Calculated properties

Calculations on Ta3Ge2 (100) (space group #127) (3.4 Å thick film) with HSE06 yield a calculated band gap Eg of 0.00 eV. With LDA, we obtain for epsilon-Fe5Al8 a near-Fermi-level density of states (DOS, window half-width ≈ 0.4 eV) of 0.607 states/eV per atom, a spin polarisation near the Fermi level of -44.94 % and a maximum local spin moment of 1.648 μ_B. With LDA, we obtain for a Cu substitutional on Al (Cu_Al) in aluminium diboride (AlB2) (space group #191) (substitution level 1/18) a near-Fermi-level density of states (DOS, window half-width ≈ 0.4 eV) of 0.113 states/eV per atom. Calculations on a neutral Ru vacancy defect (Vac_Ru) in RuFe2Ga (space group #216) (supercell size: 32 atoms) with AM05 yield a near-Fermi-level density of states (DOS, window half-width ≈ 0.4 eV) of 1.022 states/eV per atom, a spin polarisation near the Fermi level of -16.37 %, a net spin magnetization integrated over the cell of 42.74 μ_B and a maximum local spin moment of 2.718 μ_B. Calculations on a neutral Sn vacancy defect (Vac_Sn) in SnGe6 (space group #2) (28-site supercell, μ_Ge at the Ge-rich limit) with LDA yield a formation enthalpy of 2.35 eV. Calculations on Pt2Pd4In (100) (space group #12) (8.6 Å thick film) with GGA-PBEsol yield a near-Fermi-level density of states (DOS, window half-width ≈ 0.2 eV) of 1.236 states/eV per atom. With HSE06, we obtain for ScHf2Zr4 (11-20) (space group #166) (4.8 Å thick film) an electron work function of 3.08 eV. Calculations on a Cr substitutional on Al (Cr_Al) (next to 3 C) in Al6C3N2 (space group #166) (substitution level 1/18) with r²SCAN yield a lattice parameter a of 3.255 Å, a unit-cell edge length c of 39.92 Å, a ⟨d⟩ from the doped site to its 3 NNs of 1.903 Å and a lattice volume change on a per-atom basis of -0.710 %. Calculations on an Y substitutional on La (Y_La) (next to 6 Te) in La4Te3S (space group #166) (substitution level 1/16) with SevenNet-0 (machine-learned potential) yield a substitution energy of 0.51 eV. With BEEF-vdW, we obtain for a neutral native Zn interstitial (Zn_i) in ZnIn5Te8 (space group #5) (28-atom supercell, referenced to the pure elements) (remark: doubtful: it includes the strain energy of another functional's geometry) a formation enthalpy of 0.48 eV. With r2SCAN+rVV10, we obtain for Ag2CrBr6 (space group R-3) a total magnetic moment per atom of 0.23 μ_B/atom. With LDA, we obtain for BaInTeO6 (11-20) (space group #149) (5.5 Å thick film) a near-Fermi-level density of states (DOS, window half-width ≈ 0.2 eV) of 1.293 states/eV per atom. Calculations on Mn substituting for Ni in Ta3NiS6 (space group P6322) (1 in 4) with GGA-PBEsol (remark: doubtful: the run may have ended in a false, metastable or unconverged electronic or spin state) yield a net spin magnetization integrated over the cell of 4.049 μ_B and a maximum local spin moment of 0.746 μ_B. Calculations on RuTlF6 (space group #166) with GGA-PBEsol (remark: doubtful) yield a lowest zone-centre optic mode frequency (negative when imaginary) of -28.25 cm-1. Calculations on PdAu5InSb (space group #38) with r²SCAN yield a near-Fermi-level density of states (DOS, window half-width ≈ 0.4 eV) of 0.302 states/eV per atom, an isotropic shear modulus μ (Hill approximation) of 12.49 GPa, a polycrystalline Young's modulus (Hill) of 36.19 GPa, a maximum zone-centre phonon frequency ω_max of the modelled cell of 146.7 cm-1, a ΔH_mix relative to Pd6InSb (P-6m2) and Au6InSb (P-6m2) of -11.91 meV atom⁻¹ and a VRH Poisson's ratio of 0.449. With PET-MAD-S 1.6 (machine-learned potential), we obtain for Mg4AgGa5 (space group #123) a c44 of 11.85 GPa, a VRH Poisson's ratio of 0.356, a longitudinal sound velocity vl (polycrystalline) of 4.053 km/s, a polycrystalline shear wave velocity of 1.918 km/s and a Debye temperature from elastic constants of 244.6 K. With GGA-PBEsol, we obtain for the neutral O interstitial (O_i) in MnPt7 (space group #139) (32-site supercell, μ_Mn at the Mn-rich limit) a formation enthalpy of 1.07 eV. Calculations on NbW6Mo (space group #123) with r²SCAN yield a near-Fermi-level density of states (DOS, window half-width ≈ 0.4 eV) of 0.395 states/eV per atom. With r²SCAN, we obtain for Hf3Zr3Zn2O2 (space group #8) an E_form of -1.28 eV/atom. Calculations on Nb3Se4 (space group #176) with r²SCAN yield an E_form of -1.03 eV/atom. With rev-vdW-DF2, we obtain for a sheet of RhSb3S8 (space group R-3m) (1 layer) an electron work function of 5.43 eV. With vdW-DF, we obtain for tetragonal calcium dichloride (101) (6.9 Å thick film) an IP of 7.31 eV. With OFR2, we obtain for Hf3ZrBi2As2 (space group #156) a near-Fermi-level density of states (DOS, window half-width ≈ 0.4 eV) of 0.321 states/eV per atom. With r2SCAN+SOC, we obtain for a Bi substitutional on Sn (Bi_Sn) in Zr6PdSn2 (space group #157) (substitution level 1/6) a near-Fermi-level density of states (DOS, window half-width ≈ 0.4 eV) of 0.886 states/eV per atom.